Q: What does r²SCAN give for the (110) surface plane of Ge₂SnTe₄ (C2/m, #12) (thickness t = 11.6 Å)?
A: The work function Φ is 4.9 eV.

Task: estimate the GGA-PBEsol result for the (010) surface plane of Ag₅Sn (Cmmm, #65) (thickness t = 12.1 Å).
Answer: work function Φ 4.4 eV

Task: estimate the HISS result for a (110) slab of Mg₄AgIn₅ (thickness ~9 Å, Cd replacing the outermost In atoms).
Answer: work function Φ 4.0 eV

Task: estimate the HSE12 result for the (10-10) surface of YAuSi (P-62m) (6.0 Å film).
Answer: work function Φ 3.1 eV

Task: estimate the GGA-PBEsol result for the (101̄0) surface plane of La₃In₂Ga (P3̄m1, #164) (thickness t = 4.7 Å).
Answer: work function Φ 3.1 eV

Q: What does WC give for the (311) surface of MoCr (Fd-3m) (5.4 Å film)?
A: The work function Φ is 3.7 eV.

Task: estimate the LDA result for a (001) film of Sc5Si2Te2 (about 11 Å thick (on the ordered crystal's own axes), with La for the outermost Sc).
Answer: work function Φ 2.4 eV

Q: What does r²SCAN give for the (100) surface plane of Sc₃Cu (Pnma, #62) (thickness t = 9.2 Å)?
A: The work function Φ is 2.6 eV.